Computed values

When the (010) surface of SnGeN2 [Ima2] (3.9 Å film) is calculated with DFT (LDA), the CBM depth below vacuum is 4.3 eV.
We ran DFT-PBE on the (110) surface plane of Ge (germanium) (H-terminated 4.0 Å slab) and found that its CBM depth below vacuum is 3.2 eV.
When Cd3S2Se (010) [Imm2, #44] (18.8 Å slab) is calculated with TPSS, the CBM depth below vacuum is 4.5 eV.
We ran SCAN on monoclinic sodium hydroxide (010) (5.1 Å slab) and found that its CBM depth below vacuum is 1.4 eV.
When YAlN2 (11-20) [P3m1, #156] (3.4 Å slab) is calculated with DFT-PBE, the CBM depth below vacuum is 1.9 eV.
We ran DFT (LDA) on a 2D sheet of rhombohedral bismuth iodide (2 layers thick) and found that its CBM depth below vacuum is 4.3 eV.
We ran HSE06@PBE on a 2D sheet of Mo2SSe3 [P2/m, #10] (1-layer-thick film) (remark: doubtful) and found that its CBM depth below vacuum is 3.2 eV.
When the (110) surface of rock-salt CsCl [Fm-3m] (7.3 Å film) is calculated with DFT (LDA), the CBM depth below vacuum is 1.7 eV.
When the (0001) surface plane of GaP (gallium(III) phosphide) [R-3m, #166] (6.4 Å slab) is calculated with DFT-PBE, the CBM depth below vacuum is 3.2 eV. Measurements on GaP (cubic, F-43m) find an electron affinity of 4 eV.
When rocksalt lithium chloride (001) [Fm-3m, #225] (10.1 Å slab) is calculated with DFT-PBEsol, the CBM depth below vacuum is 1.2 eV.
We ran r2SCAN+rVV10 on a (110)-oriented slab of InSb (indium(III) antimonide) (roughly 9 Å in thickness, outermost Sb sites occupied by As) and found that its CBM depth below vacuum is 4.0 eV.
We ran r2SCAN+rVV10 on a 2D sheet of berndtite (tin(IV) sulfide) [P-3m1, #164] (3 layers thick) and found that its CBM depth below vacuum is 5.2 eV. Experiment gives SnS2 (P-3m1) an electron affinity of 4.16 eV (single crystal, 300 K, slight surface contamination, possible band bending, XPS and IPES).
We ran DFT-PBEsol on wurtzite magnesium telluride (10-10) (8.0 Å slab) and found that its CBM depth below vacuum is 3.5 eV.
When scheelite-type hafnium germanate (001) (5.3 Å slab) is calculated with DFT (LDA), the CBM depth below vacuum is 4.5 eV.
We ran DFT-HSE06 on B3 aluminium phosphide (110) (9.7 Å slab) and found that its CBM depth below vacuum is 4.6 eV.
We ran PBE+D3(BJ) on a 2D sheet of BiInSe3 [R3m, #160] (3 layers thick) (remark: doubtful) and found that its CBM depth below vacuum is 5.4 eV.